Calculated properties

With r2SCAN+rVV10, we obtain for Sr2ZnHfSe5 [Cmc21] a splitting of the top two valence bands of 0.00 eV.

Calculations on the 121Sb Mössbauer spectrum of La2GaSb [Cmcm] with r2SCAN+rVV10 yield a Sb IS vs. InSb of 1.03 mm/s, a Mössbauer quadrupole coupling of antimony of 0.16 mm/s, an electric field gradient (EFG) V_zz at antimony nuclei of -0.36 ×10²¹ V/m² and an EFG asymmetry parameter η at the Sb site of 0.54.

With r²SCAN, we obtain for NaCrVSe4 [Pm] a magnetic Curie temperature of 273 K, a T_MF of 439 K, a Curie-Weiss temperature θ_CW of 347 K, a spin-wave bandwidth of 276 meV, a magnon stiffness constant D of 166 meV Å² and an exchange stiffness parameter of 1.6 pJ/m.

Calculations on Sr2HfGeO6 [P4/mmm] with r²SCAN yield a ∂E_g/∂p of 59.6 meV/GPa, a calculated derivative of the band gap with respect to ln V of -10.6 eV, a calculated volume deformation potential of the minimum direct band gap of -8.89 eV and a bulk modulus B of 178 GPa.